Calculated properties

cubic yttrium(III) oxide (#206), nitrogen substituting for oxygen, net spin 0 μB at charge +1 and 1 μB at charge 0
functional: DD-r²SCAN + one-dimensional multiphonon theory with HSE06 coupling
remark: one charge is never the lowest (negative U); the spin is unsure; a lower electronic state was found; the carrier changes its orbital on the way; one vibration describes it poorly; the host also self-traps holes; such values missed their lab check badly, and real capture can be far faster
direct nonradiative multiphonon hole capture cross section at room temperature, initial charge state 0: 9.6e-15 cm²

gas-phase dissociative electron attachment e⁻ + Si(NH2)(OMe)3 → Si(OMe)3⁻ + NH2
functional: CCSD(T)//ωB97X-D3(BJ)
remark: not checked against measurements
thermodynamic threshold energy at 0 K: 3.53 eV

clean β-Si3N4(0001) surface, C atom (bonded to 2 F and 2 C; C-F 1.33 Å, C-C 1.57 to 1.58 Å; one of 3 alike) of intact adsorbed octafluorocyclobutane, coverage 0.67 per nm²
functional: PBEsol ΔSCF on r²SCAN+rVV10 geometries
remark: not checked against measurements; the surface is metastable, as it has a lower form; at best metastable, as a reacted form is lower; less sure, as electrons probably drifted into a level that the hole pulls down
core-level C 1s binding-energy shift (relative to C bonded to 2 F and 2 C in gaseous C4F8): -0.27 eV

Nb_3/CoSi2(111) (bare, Si-Co-Si-terminated), lowest form found, unreacted with the surface
functional: RPBE
remark: the same calculation in r2SCAN+rVV10 missed its lab check; a much lower form counts as reacted only by a slightly stretched bond; rests on an intact structure that is metastable against reacting with the surface
E_b = [n E_adatom/slab − E_cluster/slab − (n − 1) E_slab]/n: -0.73 eV
binding energy of one atom to the rest of the adsorbed cluster, relative to an isolated adatom (positive if bound): -0.11 eV
energy per atom above the bulk-metal reference: 0.28 eV
average binding energy per atom of the supported cluster, free-atom reference (positive = bound): 6.10 eV

MoF* dissociation to Mo* + F* on Si-precovered (14.8 nm⁻²) Si-terminated Mo3Si(110), 1.35 nm² cell
functional: r²SCAN+rVV10//rev-vdW-DF2
remark: the same calculation in rev-vdW-DF2 missed its lab check on clean surfaces' barriers; the surface itself rearranges; the layer rearranges into a higher form than its reference, and a lower one may exist; an adsorbed state may be short-lived; the layer has a lower arrangement that the search missed; the barrier may be too high, as the path starts above the reactants' lowest state; the saddle has no imaginary mode on a rigid slab; a lower path, on which other bonds change too, may exist
reverse barrier referenced to the products adsorbed separately: 0.63 eV

V_O near the SiO2/4H-SiC interface, polar (0001) and (000-1) faces, 3.5 Å into the amorphous SiO2 from interface 1, the Si face, (0001), of 4H-SiC against SiO2, total charge 0, reaction: Si-Si + a free H atom → Si• + H-Si, or a bridge of H
functional: DFT (r2SCAN)
remark: one path at one site in one model; the start is hardly a minimum; the reactants have a lower arrangement; not checked against measurements
E_initial (ref. neutral site + isolated H atom): 0.23 eV

elemental silicon (Si), complex formed by nitrogen on a lattice site and selenium on a lattice site, charge 0, spin 1/2, about C3v symmetry, nucleus: Si with 3 Si at 2.33 to 2.35 Å and 1 Se at 2.42 Å, with the most spin, mean of 3 alike
functional: DD-PBE0 on HSE06 geometries
remark: the cell is far too small for this state; sensitive to the k-mesh; the isotropic part lacks core polarization
A_iso(²⁹Si): -10.5 MHz
anisotropic part b of the silicon-29 hyperfine interaction (where A∥ = a + 2b): -5.73 MHz

dimerized (100) surface of Si0.5Ge0.5 with (2×1) periodicity and one hydrogen atom adsorbed on each dimer atom, Cl atom (in AlCl2; bonded to Al; one of 2 alike) of the adsorbed product of the step Si-H* + AlCl3 → Si-AlCl2* + HCl, coverage 0.82 per nm²
functional: PBEsol ΔSCF on r²SCAN+rVV10 geometries
remark: its lab check passed, but had no case like this; one random arrangement of the alloy; the product may have lower forms
Cl 2p3/2 core-level binding energy (CLBE, from the surface's pre-adsorption vacuum level, aligned to one measured peak): 204.14 eV

gaseous Mn(iPr-amd)2, name: bis(N,N'-diisopropylacetamidinato)manganese
functional: ωB97M-V//ωB97X-D3(BJ)
remark: spin-contaminated
cation relaxation energy (E_relaxed − E_neutral geometry): -0.84 eV

Pd on Ni's site in amorphous Ni50Zr50, mean over sites
functional: DFT (r2SCAN)
remark: not checked against measurements; a learned potential made the glass; only 1 site gave a value; sites were chosen for an easy hop of the host's atom
E_bind to an adjacent Ni vacancy (> 0 for attraction): -0.13 eV
vacancy exchange barrier with a neighboring Ni vacancy: 0.42 eV

amorphous Ga-Zn oxide (Ga:Zn = 2:1), Ga atom (bonded to 5 O; to 4 O without the defect; 3.68 Å from the defect) at an O vacancy with one H 3.6 Å away (charge -1; as H on metal; the missing O was bonded to 2 Ga and 1 Zn; the metals nearest to the vacant site are Ga at 1.5 Å, Ga at 1.6 Å, Zn at 2.1 Å, Ga at 3.2 Å and Ga at 3.2 Å)
functional: HSE06 on r²SCAN geometries
remark: such values missed their lab check; a learned potential made the glass; metals trap two of the electrons; includes a lasting rearrangement of the glass
⁷¹Ga C_Q: 16.9 MHz

transition state of the gas-phase oxygen transfer Ru(CH3)Cp(CO) + N2O → RuO(CH3)Cp(CO) + N2, singlet path
functional: ωB97X-D3(BJ)
remark: spin-contaminated
N-O distance (breaking bond): 1.30 Å
Mayer bond order of the scissile nitrogen–oxygen bond: 1.09
forming Ru–O bond length: 2.02 Å
Mayer bond index for the forming Ru-O bond: 0.54

T-phase (P42/nmc) Hf0.5Zr0.5O2 (110) film with 6 layers of metal ions and vacuum on both sides, indexed on a 3.6 × 3.6 × 5.2 Å cell, Hf and Zr in alternate planes, with 2 × (O replaced by NH) on each face per 26 Å² cell
functional: r²SCAN+rVV10
remark: not checked against measurements; the bare film is only metastable; it may have no barrier to the lower form; only metastable
total-energy change per substitution of NH for O on the bare film, with uptake of NH3 and release of H2O (negative when energetically favoured): 0.882 eV

clean C54 TiSi2(001) surface, Cl atom (bonded to Ta, and to Ti of the surface; one of 4 alike) of intact adsorbed TaCl5, coverage 0.64 per nm²
functional: RPBE ΔSCF on r²SCAN+rVV10 geometries
remark: not checked against measurements; the thin slab distorts; the surface is metastable, as it has a lower form; at best metastable, as a reacted form is lower
ΔE_B(Cl 2p3/2) + Φ(adsorbate-free surface), relative to the average over 5 Cl bonded to Ta in gaseous TaCl5: -3.56 eV

α-cristobalite SiO2(101) with 4.9 NH2 per nm², etch step (*O)2Si(OH)2 + H2O(g) + H2O(g) → (*O)Si(OH)3 + *OH + H2O(g) (H2O breaking the Si-O back bond, with a second H2O as the proton's relay; once the site has reacted with 1 H2O), 1.63 nm² cell
functional: rev-vdW-DF2//r²SCAN+rVV10
remark: not checked against measurements; the surface is metastable, as it has a lower form
combined adsorption energy E_ads of both molecules in the pre-reaction complex (negative if favourable): -1.06 eV
overall reaction energy (isolated reactants to isolated products): 0.17 eV
net energy change from separated reactants to separated products at the best site located: -0.28 eV
reaction energy ΔE_r (free reactants to adsorbed products, desorption excluded): -0.55 eV

ZrO2(-111) (monoclinic, clean surface), O atom (in C3H9OSi; bonded to Si, and to Zr of the surface) of reacted SiMe3(OH) (split into C3H9OSi (on Zr) and H (on O)), coverage 0.75 per nm²
functional: r²SCAN ΔSCF on r²SCAN+rVV10 geometries
remark: not checked against measurements; other products may be lower
core-level O 1s binding-energy shift (relative to O bonded to H and Si in gaseous SiMe3(OH)): -2.99 eV
initial-state part of the O 1s shift (relative to O bonded to H and Si in gaseous SiMe3(OH)): -0.41 eV
final-state (screening) part of the O 1s shift (relative to O bonded to H and Si in gaseous SiMe3(OH)): -2.58 eV

activated complex in the gas-phase protolytic reaction between MoClF5 and HCl that yields MoCl2F4 and HF, singlet path
functional: ωB97X-D3(BJ)
forming H–F bond length: 1.23 Å
Mayer bond index for the forming H-F bond: 0.33

amine-functionalized monoclinic HfO2(001) (3.8 bridging NH2 per nm², 3.8 bridging OH per nm²), band of the antisymmetric N-H stretch of weakly hydrogen-bonded NH2 bonded to two Hf (2 modes per cell) at the reacting site after the step N-H* + HfCl4 → N-HfCl3* + HCl, 1.1 nm² cell
functional: r²SCAN+rVV10
remark: such values missed their lab check in r2SCAN+rVV10; the product may have lower forms; rough for a hydrogen-bonded group
Morse estimate of the anharmonic vibrational wave number: 3367 cm⁻¹

bilayer of MoSSe (S-Mo-Se from the bottom) on MoSSe (Se-Mo-S from the bottom) in AbA AbA stacking, at -2% biaxial strain, sites lettered from the bottom, anions in capitals
functional: optB86b-vdW
remark: not checked against measurements; sensitive to the choice of valence shells
stacking energy relative to AbA BcB: 70.15 meV per unit cell
vdW gap d_vdW (atomic plane to atomic plane): 3.625 Å

H interstitial in amorphous In-Ga-O (In:Ga = 3:1), 180-atom sample no. 5
functional: HISS + transition-state theory with r²SCAN prefactors
remark: a learned potential made the glass; the activation energy is too high, to judge by measurements
log10 D_0 (cm²/s), q = +1, 100–400 °C: -0.7

(0001)-oriented wurtzite Zn0.67Mg0.33O between shorted (110)-oriented tungsten electrodes, 8 cation planes thick, ordered alloy with zigzag chains of the rarer cation, bcc W strained to fit the film, single domain
functional: PBEsol on r²SCAN+rVV10 geometries
remark: not checked against measurements; the electrode is strained by up to 5.7%; an interface reacted; carriers spilled into the film in r2SCAN+rVV10, so barriers and fields reflect a pinned band edge, not the interface
E_z in the film (+z along the out-of-plane polarization): 3.3 MV/cm

Ta4N3 (#139), hydrogen interstitial defect, most stable site, H next to 6 Ta
functional: DFT (r2SCAN)
q_Bader(H): -0.67 e
QTAIM atomic basin volume of H: 4.4 Å3

Ga–Sb bond cleavage in Ga(OH)2(H2O)-SbH2 (a cluster model of GaSb) by HBr in aqueous solution, 3 further explicit waters, etchant at 1 mol/L, its parts already together, a path on which the metal first binds the new group
functional: ωB97M-V/SMD//B3LYP-D4
remark: this method missed its lab check; includes the metal's uptake of water; the metal may hold too few waters
electronic energy of the reactant complex relative to the isolated reactants: -97.3 kJ mol⁻¹
electronic energy of TS1 (Ga–Br bond formation) relative to the isolated reactants: -79.0 kJ mol⁻¹
electronic energy of INT1 (scissile bond intact, new group other than water bound to the metal) relative to the isolated reactants: -109.8 kJ mol⁻¹
electronic energy of the second saddle point (H transfer) relative to the separated-reactant asymptote: 4.6 kJ mol⁻¹
electronic energy, with respect to the isolated reactants, of the second intermediate with the bond unbroken and a new group other than H2O bound to the metal centre: -36.1 kJ mol⁻¹
electronic energy change from the separated reactants to transition state 3 (Ga-Sb bond dissociation): -28.3 kJ mol⁻¹

SiO2-covered Si3N4, N atom (bonded to 3 Si at 1.73 to 1.79 Å; 2.5 Å from the defect's centre; 3.2 Å into the amorphous Si3N4 from the interface) at interstitial O (charge -2; 2.6 Å into the amorphous Si3N4 from the interface) in a stack
functional: HSE06 ΔSCF
remark: atoms' shifts narrowly missed their lab check; one small model of the interface
ΔE_B(N 1s) referenced to the average line position inside the a-Si3N4 layer without the defect: -1.68 eV

In-Zn-O in the amorphous phase (In:Zn at. ratio 1:1), In atom (neighbours O at 2.08, 2.09, 2.12 and 2.35 Å; H at 1.91 Å; nearest metal Zn at 3.03 Å; 1.91 Å from the defect) at an O vacancy holding one H (charge 0; as H on metal; the missing O was bonded to 1 In and 2 Zn; nearest metals Zn at 1.6 Å, In at 2.1 Å, Zn at 2.3 Å, In at 2.9 Å and Zn at 3.4 Å)
functional: HSE06 on r²SCAN geometries
remark: not checked against measurements; a learned potential made the glass; this method's Ga and In couplings were 30 to 70% too small in two measured radicals; the isotropic part lacks core polarization; this form is never the stable one in HSE06
A_iso(¹¹⁵In): 198 MHz
smallest-magnitude eigenvalue of the In-115 hyperfine matrix: 187 MHz
¹¹⁵In A-tensor principal value (middle by absolute value): 187 MHz
largest-magnitude eigenvalue of the In-115 hyperfine matrix: 218 MHz

4H-carborundum, beryllium substituting for carbon, 4H polytype, charge -1, spin 1/2, on the quasi-cubic site of C, about Cs symmetry, nucleus: C with 4 Si at 1.86 to 1.90 Å, 3.19 Å from the atom with the most spin, mean of 2 alike
functional: PBEsol on HSE06 geometries
¹³C Fermi contact term a: 2.90 MHz
dipolar part of the ¹³C hyperfine interaction, (A∥ − A_iso)/2: 1.89 MHz
spin density integrated over the atom's Voronoi cell: 0.016 electrons

θ-Al2O3 (C2/m), Fe migration by the vacancy mechanism, path: the lowest for long-range travel along one line, on Al's site, paired with a vacancy of Al, charge -3
functional: DFT (r2SCAN)
remark: a rival form or path lies close; the supercell may bias an open shell's anisotropy; not checked against measurements
strain derivative of the migration barrier for biaxial strain in the (001) plane (tensile positive): 1 meV/%
dE_m/dε (uniaxial stress ∥ [100], tensile ε > 0): -2 meV/%

bulk diffusion of F in Rh
functional: RPBE+D4
remark: the same calculation in r2SCAN missed its lab check
ΔE_sub of F relative to the most stable F state there: 0.00 eV
energy of the F–vacancy pair on the Rh lattice sites above the F ground-state configuration there: 1.55 eV
excess energy of F on an interstitial site over the most favorable F configuration there: 1.80 eV

CH3CH2OH adsorbed on Ir(111) precovered with 1.9 (Cp) per nm², 1.61 nm² cell
functional: RPBE//rev-vdW-DF2
remark: the same calculation in rev-vdW-DF2 missed its lab check on clean surfaces; the layer has a lower arrangement that the search missed; the clean surface's cell may differ in width; it binds differently on the clean surface
change in adsorption energy relative to the clean surface (positive = weaker binding): 0.28 eV

the reaction Al(N(CH3)2)3* → Al(N(CH3)2)2* + N(CH3)2* on Al-terminated RuAl(100) precovered with 1.9 chd per nm², 1.61 nm² cell, chd: 1,3-cyclohexadiene
functional: rev-vdW-DF2
remark: this method missed its lab check on clean surfaces' barriers; the layer rearranges into a higher form than its reference, and a lower one may exist
E_a from the adsorbed reactant: 0.68 eV
apparent activation energy relative to the gas-phase reactant: -0.63 eV
change in apparent activation energy relative to the clean surface, both measured from the gas phase: 1.54 eV

Cl/Au(111) with 1.1 Cl atoms nm⁻² adsorbed on the originally clean surface, 0.87 nm² cell
functional: r²SCAN+rVV10
remark: from a provisional projection
avg. Cl-Au ICOHP (fcc hollow, added Cl bonded to 3 Au): -0.96 eV
average order of the Cl–Au bonds as given by ICOBI for added chlorine occupying an fcc hollow and attached to 3 Au: 0.16

Si–O bond cleavage in Si(OH)3-OSi(OH)3 (a cluster model of SiO2) by HF in aqueous solution, 4 further explicit waters, etchant at 1 mol/L, associative path
functional: r²SCAN-D4/SMD//B3LYP-D4
remark: this method missed its lab check; the change with temperature is unreliable
log10 of the reaction rate per bond in 1/s from the Eyring equation at 80 °C with 1 M etchant: 4.0